Computed values

Compound & Symmetry & System & Method & Remark & LTC in the direction of easiest heat flow at room temperature from the phonon Boltzmann equation at the r2SCAN level [W m⁻¹ K⁻¹] & Isotope-pure κph at room temperature, averaged over directions (BTE, r2SCAN) [W m⁻¹ K⁻¹] & κL along a at room temperature (BTE, r2SCAN) [W m⁻¹ K⁻¹] & BTE-calculated b-direction phonon thermal conductivity κph at room temperature in r2SCAN [W m⁻¹ K⁻¹] & κL along c at room temperature (r2SCAN-BTE) [W m⁻¹ K⁻¹] \\
\hline
Li₂NiSi₂ & I4₁/amd, no. 141 & temperature: 300 & r²SCAN & without scattering by electrons; metallic, and in good metals electrons carry most of the heat; the lattice part leaves out scattering by electrons, so may be too high & 4.83 & 4.37 & 4.04 & 4.04 & 4.83 \\